DFT results

r2SCAN+U run on AgCrO2F2 in P21/m, at 300 K finished: κL along a = 1.5 W m⁻¹ K⁻¹, lattice thermal conductivity along [010] = 2.8 W m⁻¹ K⁻¹, κL,c = 2.0 W m⁻¹ K⁻¹
DFT (r2SCAN) run on IrRuBaGe₂ in I4̄m2 finished: median phonon energy weighted by contribution to the resistivity at 77 K = 10 meV
DFT (r2SCAN) run on RbZnBe3F9 in P-6c2 finished: rms vibrational amplitude of rubidium along a single axis at T = 0 K = 0.056 Å, rms vibrational amplitude of zinc along a single axis at T = 0 K = 0.044 Å, rms vibrational amplitude of beryllium along a single axis at T = 0 K = 0.062 Å, rms vibrational amplitude of fluorine along a single axis at T = 0 K = 0.069 Å
DFT (r2SCAN) run on β-KSiH3 in Pnma finished: wavenumber of the most intense Raman band = 137 cm-1, percentage share of the strongest Raman line in the spectrum's area = 15, scattering efficiency per unit path length and solid angle of the strongest Raman peak = 970 ×10⁻⁹ per cm per sr, total Raman efficiency S_tot = 6500 ×10⁻⁹ per cm per sr, average electronic contribution to the dielectric constant = 3.63
DFT (r2SCAN) run on NbCu₃SeS₃ in R3m finished: rms thermal displacement of S atoms parallel to c at 298 K = 0.101 Å, root-mean-square displacement of sulfur perpendicular to the c axis at 298 K = 0.097 Å
HSE06 + SOC run on Bi₂OS₂ in Cmc2₁ finished: intrinsic conductivity normalised by the relaxation time τ at 900 K = 0.0017 ×10¹⁸ per Ω m s
DFT (r2SCAN) run on ScCuAs₂O₇ in C2 finished: volume = 13 Å^3/atom
HSE06 + SOC run on HgCd2O3 in Imm2, electrons finished: Seebeck coefficient at 600 K and a carrier concentration of 1e+18 cm⁻³ = -197 μV K⁻¹, Seebeck coefficient at 600 K and a carrier concentration of 1e+19 cm⁻³ = -115 μV K⁻¹, Seebeck coefficient at 600 K and a carrier concentration of 1e+20 cm⁻³ = -48 μV K⁻¹
DFT (r2SCAN) run on ScCu₂YO₄ in P3̄m1 finished: maximum polar-mode LO frequency ωLO = 733 cm-1
DFT (r2SCAN) run on Ho2HgO4 in C2/m, at 300 K finished: size of cubic forces relative to harmonic forces in per cent for classical thermal motion = 16, 4ph percentage of the scattering rate of heat-carrying modes = 8, coherences' conductivity κC as a percentage of total lattice thermal conductivity = 6
r2SCAN+U run on FeCu₂AsO₆ in P1, at 300 K finished: size of cubic forces relative to harmonic forces in per cent for classical thermal motion = 15, 4ph percentage of the scattering rate of heat-carrying modes = 5, coherences' conductivity κC as a percentage of total lattice thermal conductivity = 7
DFT (r2SCAN) run on Rb₂CuCr₄O₁₄·2H₂O in P1̄ finished: specific heat at constant volume at 298 K = 0.639 J/g·K